Computed values

Si, Sn_Si–V_Si center, charge +1, spin 1/2, about C2h symmetry, nucleus: Si with 3 Si at 2.35 to 2.39 Å and 1 Sn at 2.87 Å, with the most spin, mean of 2 alike / DFT-HSE06 (remark: sensitive to the k-mesh; the isotropic part lacks core polarization) / isotropic ²⁹Si hyperfine coupling a: -151 MHz / axial ²⁹Si hyperfine coupling b (A∥ = a + 2b): -23.6 MHz